compound, space group, system, method, remark, result
cyclo[C(CF3)CHC(CF3)OSiHO]* + * → cyclo[C(CF3)CHC(CF3)OSiO]* + H* over Rh(111), -, -, rev-vdW-DF2, -, "transition-state Si–H bond length for the bond being broken 2.12 Å; ν_imag of the transition state (magnitude, slab frozen) 310 cm-1; total net Bader charge of the adsorbed species in the TS geometry 0.31 e; ΔE_ZPE‡ for the forward reaction -0.07 eV"
glassy InGaZnO4, -, "Ga atom (bonded to 4 O; 3.57 Å from the defect) at interstitial H (charge +1; as a hydroxyl; nearest metals Ga at 2.4 Å, Ga at 2.6 Å, In at 2.7 Å, In at 2.8 Å and In at 2.8 Å)", DFT (r2SCAN), "not checked against measurements; a learned potential made the glass; without the cell's charged background, about 0.2 eV higher per unit of positive charge; with the core hole its sign may differ", "ΔEB(Ga 1s, initial state) with respect to the pristine-film Ga average -0.29 eV; initial-state Ga 1s core-level shift (CLS) from the same atom's binding energy in the pristine structure 0.12 eV"
(10-10) facet of LaCl3, -, "reaction La* + 3 Cl* + CO(g) → La vacancy + LaCl3(CO)(g) at a top La atom (originally bonded to 8 Cl), 1.96 nm² cell", RPBE//r2SCAN+rVV10, not checked against measurements, "overall reaction energy, normalised to the number of atoms removed 1.91 eV"
F_S point defect in suspended monolayer GaS, -, -, r2SCAN+rVV10 + SOC, such values missed their lab check, transition level ε(1+/0) measured from the VBM 1.47 eV; donor ionization energy (1+/0) 1.34 eV; position of the +1/0 defect transition level relative to E_vac -5.03 eV; acceptor ionization energy (0/1−) 1.96 eV; transition level ε(0/1−) measured down from the CBM 0.84 eV; position of the 0/-1 defect transition level relative to E_vac -4.53 eV
Ir2ZnB2, I4/mmm, r2SCAN structure, PBEsol + Boltzmann transport with a constant mean free path, the same calculation in r2SCAN missed its lab check; so anisotropic that a polycrystal's value can lie far from the mean, apparent carrier density 1/(e·abs(⟨RH⟩)) at 295 K 1.04 ×10²² cm⁻³; Hall mobility μH at 295 K per nanometer of mean free path 1.76 cm² V⁻¹ s⁻¹
gaseous Mo(NEt2)6, -, -, PBE0-D3(BJ), "a species has a lower, rearranged form", "molecular dipole 0.08 D; energy of the highest occupied molecular orbital -5.27 eV; calculated E_gap (HOMO-LUMO) 3.64 eV; vibrational zero-point energy 2210.0 kJ mol⁻¹; molar entropy under standard conditions of pressure, 298 K 960 J/(mol K); harmonic wavenumber of the strongest infrared band 3054 cm-1"
layer of adsorbed NH2 on Si-terminated HfSi(210) (lattice parameters b < c < a), -, 1.07 nm² cell, RPBE//rev-vdW-DF2, not checked against measurements; the surface itself rearranges, "average formation energy per adsorbate at a coverage of 9.4 nm⁻², relative to gas-phase NH3 and H2 0.00 eV"
a-Al2O3 (7.2 OH/nm²), -, "reaction O-H* + GaMe3 → O-GaMe2* + CH4 (GaMe3 = trimethylgallium), 1.11 nm² cell", r2SCAN+rVV10, this method missed its lab check on barriers; one patch of a glass that a learned potential made; the slab has a lower form, ΔETS (vs. separated reactants) -0.90 eV